CaO$_{2}$ (No. 15) was studied in DFT-PBEsol (remark: without LO-TO splitting), where its highest phonon wavenumber at q = 0 (without LO–TO splitting) equals 889 cm-1. Within DFT-PBEsol, stannite Cu$_{2}$MnS$_{4}$Sn (No. 121) (+0.5% biaxial strain parallel to (110)) (remark: without LO-TO splitting) is found to have a highest phonon wavenumber at q = 0 (without LO–TO splitting) of 327 cm-1. Within DFT-PBEsol, AgMoRhW (No. 47) (remark: without LO-TO splitting) is found to have a highest phonon wavenumber at q = 0 (without LO–TO splitting) of 226 cm-1. MgNbCu4 (F-43m) was studied in SevenNet-l3i5 (machine-learned potential) (remark: without LO-TO splitting), where its highest phonon wavenumber at q = 0 (without LO–TO splitting) equals 345 cm-1. MoO$_{8}$Ta$_{2}$ (No. 35) (same cell size and shape as V$_{2}$MoO$_{8}$) was studied in DFT-r2SCAN (remark: doubtful: two programs disagree under PBEsol; without LO-TO splitting), where its highest phonon wavenumber at q = 0 (without LO–TO splitting) equals 1086 cm-1. CuFO$_{2}$Sr$_{2}$ (No. 166) was studied in DFT-r2SCAN (remark: without LO-TO splitting), where its highest phonon wavenumber at q = 0 (without LO–TO splitting) equals 644 cm-1. Al$_{3}$SnTa$_{2}$ (No. 69) was studied in DFT-PBEsol (remark: without LO-TO splitting), where its highest phonon wavenumber at q = 0 (without LO–TO splitting) equals 365 cm-1. Within SevenNet-l3i5 (machine-learned potential), L12 Pd$_{3}$V (remark: without LO-TO splitting) is found to have a highest phonon wavenumber at q = 0 (without LO–TO splitting) of 228 cm-1.